| Formula | Space group | Method | Elastic tensor component C11 [GPa] | Elastic tensor component C12 [GPa] | Elastic tensor component C44 [GPa] |
|---|---|---|---|---|---|
| Hf-Zr-Ru-Ir compound HfZrRuIr | F-43m | r2SCAN | 252 | 169 | 74.7 |